compound; system; functional; remark; result
bixbyite In2O3; O-site Se, total spin moment of 1 μB in the +3 charge state and 0 μB in the +2 charge state, with a metastable structure in the +3 charge state; HISS; "it has rearranged away from the named sites; one charge is never the lowest (negative U); such barriers missed their lab check, and real ones can be far lower"; "classical capture barrier from the configuration-coordinate curves (electron capture at charge +3) 1.12 eV; Marcus capture barrier (electron capture at charge +3) 1.54 eV"
amorphous SiO2 surface with OH at an areal density of 4.1 nm⁻²; "surface O atom (bonded to Si, and to Sn of the adsorbate; accepting an H bond from O; 0.4 Å below the adsorbate-free surface's top heavy atom) beside the adsorbed product of the step O-H* + Sn(NMe2)4 → O-Sn(NMe2)3* + HNMe2, coverage = 0.69/nm2"; PBEsol ΔSCF on r2SCAN+rVV10 geometries; "its lab check passed, but had no case like this; one small patch, and a learned potential made the glass; the surface is metastable, as it has a lower form; the product may have lower forms"; "core-level O 1s binding energy (from the vacuum level of the adsorbate-free surface, calibrated to one measured line) 537.34 eV; core-level O 1s binding-energy shift (relative to the substrate's own line) -0.82 eV"